Calculations on rhombohedral Y₈AsTe₃S₃ (R-3m) with r2SCAN+rVV10 yield a lightness (L*) of 69, an a* value of 3, a CIELAB b* (+ yellow, − blue) of 16 and a chroma in the CIE L*a*b* colour space of 16.

With r2SCAN+rVV10, we obtain for tetragonal ScSbTe (I4/mmm) a lightness (L*) of 76, an a* value of 2, a CIELAB b* (+ yellow, − blue) of 0.00 and a chroma in the CIE L*a*b* colour space of 2.

With r²SCAN, we obtain for tetragonal InPd₂BaGe (P4/nmm) a lightness (L*) of 82, an a* value of -7, a CIELAB b* (+ yellow, − blue) of 23 and a chroma in the CIE L*a*b* colour space of 23.

With r²SCAN, we obtain for tetragonal Sc₃MgS₄ (I4/mmm) a lightness (L*) of 74, an a* value of 3, a CIELAB b* (+ yellow, − blue) of 65 and a chroma in the CIE L*a*b* colour space of 66.

Calculations on orthorhombic OsTm₃ (Pnma) with r²SCAN yield a lightness (L*) of 77, an a* value of -1, a CIELAB b* (+ yellow, − blue) of 1 and a chroma in the CIE L*a*b* colour space of 1.

With r²SCAN, we obtain for tetragonal ordered BaPt₂In₀.₅Ga₁.₅ (P-4m2) a lightness (L*) of 82, an a* value of -1, a CIELAB b* (+ yellow, − blue) of 16 and a chroma in the CIE L*a*b* colour space of 16.

Calculations on cubic KAu (potassium auride) (Pm-3m) with r²SCAN yield a lightness (L*) of 65, an a* value of -1, a CIELAB b* (+ yellow, − blue) of -3 and a chroma in the CIE L*a*b* colour space of 4.

With r²SCAN, we obtain for trigonal Zn₂Ag₄Li₃ (P-3m1) a lightness (L*) of 96, an a* value of 0.00, a CIELAB b* (+ yellow, − blue) of 2 and a chroma in the CIE L*a*b* colour space of 2.